Q: What does rev-vdW-DF2 give for GeSeTe in P21/m, no. 11?
A: The reflectance R at λ = 589 nm is 52.76 %, the index of refraction n for 589 nm light is 2.950, the extinction coefficient k at 589 nm is 3.062, the index of refraction n for 193 nm light is 1.065 and the extinction coefficient k at 193 nm is 2.041.

Task: estimate the v2-sregTM result for Pt5Ta3 in Cmmm, no. 65.
Answer: reflectance R at λ = 589 nm 58.77 %, index of refraction n for 589 nm light 3.763, extinction coefficient k at 589 nm 3.718, index of refraction n for 193 nm light 1.649 and extinction coefficient k at 193 nm 2.320

Task: estimate the r2SCAN result for Au3Cu3Pt2 in P2/m, no. 10 (ordering with P2/m symmetry, 53% of pairs unlike).
Answer: reflectance R at λ = 589 nm 66.71 %, index of refraction n for 589 nm light 1.768, extinction coefficient k at 589 nm 3.685 and extinction coefficient k at 193 nm 1.537

Q: What does PBEsol give for WNi3 in P63/mmc (+3.6% biaxial strain in the (11-20) plane)?
A: The reflectance R at λ = 589 nm is 66.45 %, the index of refraction n for 589 nm light is 4.562, the extinction coefficient k at 589 nm is 4.843, the index of refraction n for 193 nm light is 1.027 and the extinction coefficient k at 193 nm is 2.112.

Q: What does PBEsol give for LuYN2 in P-3m1, no. 164?
A: The reflectance R at λ = 589 nm is 28.85 %, the index of refraction n for 589 nm light is 2.876, the index of refraction n for 193 nm light is 2.434 and the extinction coefficient k at 193 nm is 1.193.

Q: What does PBEsol give for ordered Cd0.8Zn0.2O in R3m, no. 160 (at 2 GPa)?
A: The reflectance R at λ = 589 nm is 15.24 %, the index of refraction n for 589 nm light is 2.050, the extinction coefficient k at 589 nm is 0.610, the index of refraction n for 193 nm light is 1.896 and the extinction coefficient k at 193 nm is 0.677.

Task: estimate the r2SCAN+rVV10 result for Ti2FeSi2 in C2/m, no. 12.
Answer: reflectance R at λ = 589 nm 53.12 %, index of refraction n for 589 nm light 3.266, extinction coefficient k at 589 nm 3.110, index of refraction n for 193 nm light 2.031 and extinction coefficient k at 193 nm 2.034

Task: estimate the PBEsol result for Sn2CrHf6 in P-62m, no. 189 (under biaxial strain of +3.6% in the (10-10) plane, other dimensions fixed).
Answer: reflectance R at λ = 589 nm 52.10 %, index of refraction n for 589 nm light 3.550, extinction coefficient k at 589 nm 2.991, index of refraction n for 193 nm light 1.600 and extinction coefficient k at 193 nm 2.410

Task: estimate the r2SCAN result for Nb2N in I41/amd, no. 141.
Answer: reflectance R at λ = 589 nm 55.04 %, index of refraction n for 589 nm light 3.990, extinction coefficient k at 589 nm 3.255, index of refraction n for 193 nm light 1.802 and extinction coefficient k at 193 nm 2.556

Q: What does PBEsol give for Si5C3 in P-4m2 (on the lattice of Ge5C3)?
A: The reflectance R at λ = 589 nm is 31.93 %, the index of refraction n for 589 nm light is 3.233, the extinction coefficient k at 589 nm is 1.040, the index of refraction n for 193 nm light is 1.192 and the extinction coefficient k at 193 nm is 2.652.

Q: What does LAK give for AcAgTeO6 in P312?
A: The reflectance R at λ = 589 nm is 24.18 %, the index of refraction n for 589 nm light is 1.631, the extinction coefficient k at 589 nm is 1.297, the index of refraction n for 193 nm light is 1.821 and the extinction coefficient k at 193 nm is 0.403.

Q: What does TASK give for MoZrHfSe6 in R3, no. 146?
A: The reflectance R at λ = 589 nm is 35.83 %, the index of refraction n for 193 nm light is 2.143 and the extinction coefficient k at 193 nm is 1.682.